- C3 Ge1 Pb2 Si1 Sn1 in #1: HSEsol calculated band gap 0.48 eV
- CaZnSi3 in I4mm: r²SCAN calculated band gap 0.00 eV
- F4 Rb1 Y1 in #123: evGW0@PBEsol calculated band gap 9.81 eV
- L21 LuCu₂In: LDA calculated band gap 0.00 eV
- cubic GaSb, biaxial ε∥ = -1%, (001) plane: M06-SX calculated band gap 1.10 eV; vs experimental value: unstrained GaSb (F-43m): band gap 0.67 eV (298 K)
- KBaBO3 in C2/m: DD-RSH-CAM calculated band gap 7.29 eV
- Be5Pt in F-43m, -2.4% biaxial strain in the (001) plane: r²SCAN (remark: doubtful: the gap is so narrow that the bands may be crossed or inverted) calculated band gap 0.08 eV
- Cs1 Li1 Mg1 S2 in #12: evGW@r²SCAN calculated band gap 5.62 eV
- Mo1 Pt2 W1 in #139, lattice parameters set to WMoRh₂ values: HSE06 calculated band gap 0.00 eV
- K2 Li2 Se4 Zr1 in #21: r²SCAN calculated band gap 2.64 eV
- LiScPtSn in F-43m: r²SCAN calculated band gap 0.97 eV
- Al1 O1 Sc2 in #194: HSE06 calculated band gap 0.00 eV
- HgZn3SeTe3 in Amm2: HSE06 calculated band gap 0.90 eV
- As1 Nb4 P3 in #5, biaxial ε∥ = +1.5%, (001) plane: optB88-vdW calculated band gap 0.00 eV
- Mn1 O1 in #36: HSE06 (remark: doubtful: it relaxed to a cell whose proportions differ from the given one's by over 8%) calculated band gap 1.96 eV; vs experimental value: Mn1 O1 (Fm-3m): band gap 3.6 eV (298 K)
- Al1 Cu4 Zn1 in #12, +1.5% biaxial (100) strain at constant perpendicular cell length: PBEsol calculated band gap 0.00 eV